Computed values

[r2SCAN+rVV10] Bi12PtCl12 (space group P1): enthalpy of formation = -0.80 eV/atom
[r²SCAN] K2RbCs3F6 (space group C2/m): enthalpy of formation = -2.86 eV/atom
[r²SCAN] Ti6CP2 (space group P-62m): enthalpy of formation = -0.98 eV/atom
[r²SCAN] Ga6RhTi5 (space group Immm): enthalpy of formation = -0.50 eV/atom